We ran BEEF-vdW on rev-vdW-DF2 geometries on an ordered monolayer of the carboxylic acid C7H6O2 (R-COOH → RCOO* + H*, R = phenyl, H* on a surface anion) on unmodified ZrO2(001) in the monoclinic phase (coverage 3.73 molecules nm⁻², 1 per surface cell) (remark: this kind of calculation missed its lab check; such changes were mostly too negative; the surface may rebuild to a lower form; includes a rearrangement of the surface) and found that its work function shift ΔΦ on coating (vacuum-level step, excluding band bending) is -1.91 eV. We ran HSE06 on the Pt_B defect in c-BAs (remark: spin-orbit coupling matters here, and is left out; less sure for a partly filled d or f shell) and found that its E(+/0) - E_VBM is 0.56 eV, its E_CBM - E(+/0) is 1.27 eV, its E(0/-) - E_VBM is 1.20 eV and its E_CBM - E(0/-) is 0.63 eV. We ran RPBE//r2SCAN+rVV10 on a neutral O atom on C's site in SiC (4H polytype, (11-20) face, H-covered) (simulation box cross-sectional area: 1.07 nm2) (remark: r2SCAN+rVV10 missed its lab check; the dopant has lost some of that site's bonds) and found that its segregation energy to the third atomic layer referenced to the fifth, negative if favourable is -0.15 eV and its segregation energy from the fifth atomic layer to the top atomic layer, with that site's H gone to the gas as ½ H2 (negative if favourable) is -1.54 eV. We ran harmonic transition-state theory on optB88-vdW//rev-vdW-DF2 on the reaction CH3OH* → CH2OH* + H* on Ru(0001) precovered with 5.9 Cl per nm² (1.02 nm² cell) (remark: the same calculation in rev-vdW-DF2 missed its lab check on clean surfaces' barriers) and found that its log₁₀ of the forward rate constant kf (s⁻¹) at 200 °C is 3.3, its log₁₀ of the forward rate constant kf (s⁻¹) at 300 °C is 4.9, its log₁₀ of the forward rate constant kf (s⁻¹) at 400 °C is 5.9 and its log10 of the backward rate constant in site⁻¹ s⁻¹ at 300 °C and unit coverages is 7.5. When an O atom (bonded to 3 Ga; 3.00 Å from the defect) at interstitial H (charge +1; as a hydroxyl; nearest metals Ga at 2.4 Å, Ga at 2.4 Å, Ga at 2.8 Å, Ga at 3.0 Å and Ga at 3.3 Å) in non-crystalline Ga2O3 is calculated with LAK on r2SCAN geometries (remark: such values missed their lab check; a learned potential made the glass), the ¹⁷O quadrupolar coupling constant C_Q is 5.84 MHz. When Al-site-doped AlN (P63mc, [Sn]/([Sn]+[Al]) = 2.78%, N_Sn = 1.3×10²¹ cm⁻³) (periodic charge-neutral doping, pristine r2SCAN lattice constants, SOC not included) is calculated with HSE06 on r2SCAN geometries (remark: not checked against measurements), the calculated ε̄_s(maj) − EV of the in-gap Sn s level, majority spin is 3.95 eV, the calculated lower band edge of the majority-spin Sn s defect band within the gap, above EV is 3.80 eV, the calculated maximum energy of the majority-spin Sn s-derived gap states above the VBM is 4.00 eV, the occupation of the Sn s level in the gap, majority spin is 100 % and the Sn character of the majority-spin Sn s level in the band gap is 33 %. When SiH2CH3 adsorbed on Ni/Si-terminated NiSi(111) precovered with 1.9 Me-amd per nm² (1.54 nm² cell, Me-amd: N,N'-dimethylacetamidinate) is calculated with rev-vdW-DF2 (remark: the layer rearranges into a higher form than its reference, and a lower one may exist; the search may have missed a lower arrangement of the layer), the nearest-neighbor distance from adsorbate Si to surface Si is 2.36 Å, the C–H bond length in the adsorbate is 1.10 Å, the C–Si bond length in the adsorbate is 1.90 Å and the largest Si-H bond length inside the adsorbate is 1.51 Å. We ran DD-r2SCAN on the W_Hf defect in HfO2 (space group No. 29) (total magnetic moment 0 μB for q = +2 and 1 μB for q = +1) and found that its configuration coordinate displacement ΔQ for the +2/+1 transition is 2.06 amu^½ Å and its largest shift in atomic position between the relaxed +2 and +1 charge states is 0.13 Å. When gas-phase ligand exchange between SiH2ClCH3 and Al(CH3)3 to form SiH2(CH3)2 and Al(CH3)2Cl is calculated with CCSD(T)//ωB97X-D3(BJ) (remark: not checked against measurements), the enthalpic barrier at 298 K from infinitely separated reactants along the singlet reaction path is 81.1 kJ mol⁻¹. We ran optB88-vdW//rev-vdW-DF2 on the decomposition of chemisorbed or physisorbed SiF2I2 to surface-bound SiFI2 and F on Si/Ti-terminated Ti5Si3(0001) (remark: the same calculation in rev-vdW-DF2 missed its lab check; the program warned about an electronic state; an adsorbate has partly split; the barrier may be too low, as DFT didn't follow the whole path; it probably has a faster way to split) and found that its activation energy from the adsorbed reactant is 0.26 eV. We ran RPBE//rev-vdW-DF2 on the reaction AlI* → Al* + I* on Al/Co-terminated CoAl(110) precovered with 6.6 O per nm² (slab area 0.91 × 10⁻¹⁴ cm² per cell) (remark: any barrier to entering the layer is left out) and found that its ETS − E(gas-phase reactant) is -2.24 eV. We ran r2SCAN+rVV10 on the band of the rock of CH3 bonded to Si (mixed with the antisymmetric Si-C stretch of CH3 bonded to Si; motion of the slab's own bonds; the 2nd highest in wavenumber of 3 such; 6 modes per cell) at the reacting site after the step O-H* + SiMe3(NMe2) → O-SiMe3* + HNMe2 on alpha-cristobalite SiO2(101) with mixed OSiMe3/OH termination (2.4 and 2.4 groups/nm², respectively) (computational cell 1.6 nm² in area) (remark: one of several forms of this termination; the product may have lower forms; less sure, as it couples to atoms that were held) and found that its proportion of the band due to the named motion is 73 %. We ran r2SCAN on an H atom (nearest O at 0.966 and 2.48 Å; its O has Ga at 1.94 Å (which has 6 O), In at 2.28 Å (6 O)) at an O vacancy with one H 3.0 Å away (charge 0; as a hydroxyl; the missing O was bonded to 1 In and 2 Ga; the metals nearest to the vacant site are Ga at 1.4 Å, In at 1.7 Å, Ga at 1.7 Å, Ga at 3.3 Å and Ga at 3.4 Å) in amorphous In-Ga-Zn oxide (In:Ga:Zn = 1:4:1) (remark: not checked against measurements; a learned potential made the glass; it may ionize in a larger cell) and found that its isotropic hyperfine coupling a_iso(¹H) is -0.2 MHz, its smallest-magnitude principal value of the ¹H hyperfine tensor is -0.7 MHz, its intermediate-magnitude principal value of the ¹H hyperfine tensor is -1.6 MHz and its principal hyperfine parameter Aii of ¹H (largest in magnitude) is 1.8 MHz. When LiF (space group Fm-3m) (in shear on (111) along [11-2], other stresses relaxed) is calculated with r2SCAN, the stiffness of the softest long-wavelength acoustic mode at a shear strain of 14% is 23.6 GPa and the stiffness of the softest long-wavelength acoustic mode at a shear strain of 17.5% is 18.7 GPa. When Sn(NMe2)4 adsorbed on Ge(100)-(2×1), with one OH and one H on each dimer, and every OH on the same side of the row (intact molecule, surface coverage 0.78 nm^-2) is calculated with ωB97M-V//r2SCAN+rVV10 (remark: not checked against measurements; at best metastable, as a reacted form is lower in r2SCAN+rVV10), the binding energy to the surface (negative if bound) is -1.10 eV. When the (Al_Ga–V_Ga) defect complex in wurtzite GaN (space group No. 186) (total magnetic moment 1 μB for q = -2 and 0 μB for q = -3) is calculated with HSE06, the configuration coordinate displacement ΔQ for the -2/-3 transition is 1.63 amu^½ Å and the largest shift in atomic position between the relaxed -2 and -3 charge states is 0.10 Å.